Calculated properties

compound; space group; case; method; result
CdAl₂SiP₄; I4̄, tetragonal; -; r²SCAN+rVV10; heat of formation -0.47 eV/atom
Be4BPS4; Pmn21; -; HSE06; computed Eg 2.97 eV
alpha-tin monoselenide; Pnma, orthorhombic; point defect Hᵢ; the study of a defect in HSE06 (with r²SCAN+rVV10's lattice and size correction); "depth of the defect donor level from the conduction band edge (HSE06 hybrid functional) 0.04 eV; acceptor transition level of the defect above the valence band maximum (HSE06) 1.00 eV; deepest defect level from the nearest band edge (HSE06) 0.04 eV; HSE06 formation energy of H_i⁺ at the VBM (H₂ gas reference) 1.00 eV"
Na₉Ag₃BiNb₃O₁₆; R3m, rhombohedral; -; r²SCANh; computed Eg 1.37 eV
ordered In₀.₂₅Ga₀.₇₅As; I4̄2m, tetragonal; -; r²SCAN+rVV10; "crystallographic density Dx 5.44 g/cc; signed distance to the hull of all other phases (positive above) 12 meV atom⁻¹; cohesive energy 3.41 eV/atom"
CsNb3O6; P-62m; -; r²SCAN; bulk modulus B0 81 GPa
WTeSe; R3m, rhombohedral; -; HSE06; "computed Eg (direct) 1.79 eV; computed band gap with SOC 1.12 eV"
ordered Ba₀.₆₂₅Sr₀.₃₇₅CaSi; P4mm, tetragonal; -; the study of doping limits (r²SCAN+rVV10, against HSE06's band edges); n-type doping limit (E_CBM − EF) -0.87 eV